Simulation summary

Crystal  System  Method  Remark  net GPC (Ir, 200 °C) [atoms/nm²]
thermal ALD of Ir on Ir(111) from Ir(hfac)(CO)2, then HCOOH  doses: 10 Pa for 2 s then 100 Pa for 10 s, with 5 s purges, hfac: hexafluoroacetylacetonate  a mean-field microkinetic model on rev-vdW-DF2 (worse than guessing on published processes)  this model missed its lab check; the model has no sink for the precursor's carbon, so any that stays limits growth; self-limited growth, with solid C favoured  0.15